crystal; space group; system; theory; remark; calculated E_g [eV]; measured
tetragonal TiTaNiCu2; P4/nmm, tetragonal; -; mTASK; -; 0.00; -
rhombohedral MgCdZn2S4; R3m, rhombohedral; +0.75% (0001) biaxial strain; hybrid DFT (HSE06); -; 2.79; -
trigonal Pd3TeSSe4; P3m1, trigonal; +1% (0001) biaxial strain; HSE06+D3(BJ); -; 0.00; -
AuHg4; I4/m; -; hybrid DFT (HSE06); -; 0.00; -
monoclinic Y3Hg4Al2; C2/m, monoclinic; -; DFT (r2SCAN); -; 0.00; -
triclinic CoCu2Sb8; P-1, triclinic; -; hybrid DFT (HSE06); -; 0.00; -
orthorhombic CaIrGaSn; Cmc2_1, orthorhombic; -; hybrid DFT (HSE06); -; 0.00; -
trigonal In3Al3Sb4As2; P3m1, trigonal; -; r2SCANh; -; 0.23; -
orthorhombic RuF2I2; Cmmm, orthorhombic; -; MS-PBEl; not the ground state; 0.00; -
monoclinic AlSc2InN4; P2/m, monoclinic; -; GW (G0W0 from PBE); -; 2.54; -
rhombohedral Cd3Be2Se4Te; R3m, rhombohedral; uniaxial strain ε = +2% along [0001]; DFT-PBEsol; -; 0.00; -
orthorhombic Zn3MnO4; Pmmm, orthorhombic; -; HISS; -; 2.46; -
CaMg5AlGa; C2/c; -; hybrid DFT (HSE06); -; 0.00; -
Sn4Zn4SeSTe6; P-1; -; hybrid DFT (HSE06); -; 0.00; -
cubic WO3; -; pressure: 5 GPa; MN12-SX; -; 2.02; WO3 (phase not stated) at ambient pressure: band gap 2.6 eV (direct)
Pb4SrTe5; R-3m; +1.6% biaxial strain in the (0001) plane; hybrid DFT (HSE06); -; 1.46; -
AgBiTe; C2/c; -; HSE12; -; 0.56; -
alpha-GeTe; -; -; hybrid DFT (HSE06); -; 0.75; optical gap 0.8 eV (crystalline, approximate absorption edge, probably Burstein-shifted above the true gap)
Ti3Cu4; I4/mmm; +1.2% biaxial strain in the (001) plane; DFT (r2SCAN); -; 0.00; -
tetragonal HfTiNbGe; P4mm, tetragonal; -; DFT-PBEsol; -; 0.00; -
triclinic C6H6N2O2Te; P-1, triclinic; -; HSE06+D3(BJ); -; 2.97; -
PbZnBiH; P3m1; -; WC; -; 0.00; -
γ-MnS; P63mc; at 6 GPa; WC; not the ground state; 0.00; -
monoclinic Hf2TiSe6; C2/m, monoclinic; uniaxial strain ε = -1% along [010]; HSE06+D3; -; 0.59; -